DFT results

We ran PBEsol on Si substituting for Al at the Σ9 (221)[1-10] symmetric tilt grain boundary in CsCl-type NiAl (one solute atom per 0.74 nm²) (remark: not checked against measurements) and found that its segregation energy at the most stable site, relative to a substitutional site in bulk NiAl (negative = favorable segregation) is -0.38 eV.